Calculated properties

compound	symmetry	system	functional	lattice constant a [Å]	lattice constant c [Å]	density [g/cm³]	mean distance to the nearest neighbour [Å]	observed
TiNi (nitinol)	#129	at p = 7.5 GPa	GGA-PBEsol	3.009	5.542	7.051	2.445	TiNi (phase not stated) at ambient pressure: density = 6.5 g/cm³